Computed values

Na2SrHgSb2 in P3m1 | r2SCAN+rVV10 | net magnetic moment 0.00 μB/atom
InGeP in Imm2 | r2SCAN meta-GGA | net magnetic moment 0.00 μB/atom
K2CaGe2Te2O12 in R-3 | HSE06+D3 | net magnetic moment 0.00 μB/atom
Ba4(O2)Br6 in Cmc21 | r2SCAN+rVV10 | net magnetic moment 0.00 μB/atom